DFT results

## NiSi in Pmmn, orthorhombic
DFT-LDA results
DOS within ~0.2 eV of EF: 0.278 states/eV per atom
average Fermi velocity: 5.911 10⁵ m/s

## rosiaite-type NiSb2O6
GGA-PBEsol results
volume per atom: 11.3 A^3/atom

## Mn3WO6 in R-3, rhombohedral, -1.5% uniaxial strain along [11-20]
TASK results
remark: not the ground state
net spin moment: 1.50 Bohr magnetons per atom

## RbLiMoO4 in P31c, trigonal, +0.5% biaxial strain in the (0001) plane
GGA-PBEsol results
remark: doubtful
hole conductivity effective mass (directional harmonic mean): 3.691 m_e